* Na2CuBi [Cmcm]: HSE06 hybrid DFT min. optical phonon freq. at Γ (imag. as negative) 56.64 cm⁻¹
* orthorhombic BeZn3S2Se2 [Cmm2], +1% biaxial strain in the (001) plane: r2SCAN meta-GGA min. optical phonon freq. at Γ (imag. as negative) 83.74 cm⁻¹, mean high-frequency relative permittivity 5.744, polarization-averaged long-wavelength refractive index 2.397
* rhombohedral Ag2TeCl6 [R-3]: rVV10 min. optical phonon freq. at Γ (imag. as negative) 20.70 cm⁻¹
* cubic TiMnRhSi [F-43m]: MACE-MPA-0 (machine-learned potential) min. optical phonon freq. at Γ (imag. as negative) 235.5 cm⁻¹
* TaNb2RuN4 [P3m1]: PET-MAD-S 1.6 (machine-learned potential) min. optical phonon freq. at Γ (imag. as negative) -157.9 cm⁻¹
* Ta3Ti2W [Cmmm]: HSE06 hybrid DFT min. optical phonon freq. at Γ (imag. as negative) 77.16 cm⁻¹
* orthorhombic In4GaP4As [Imm2]: PET-OMat-S (machine-learned potential) min. optical phonon freq. at Γ (imag. as negative) 48.55 cm⁻¹
* monoclinic PbBe2ZnSe4 [Pm]: PET-MAD-S 1.6 (machine-learned potential) min. optical phonon freq. at Γ (imag. as negative) 36.86 cm⁻¹